{"compound": "BaMg2Au", "space_group": "Cmcm", "system": "(001) surface, 12.6 Å film", "method": "PBEsol", "theoretical energy gap [eV]": 0.00}
{"compound": "La6P5S", "space_group": "C2/m", "method": "optB88-vdW", "theoretical energy gap [eV]": 0.00}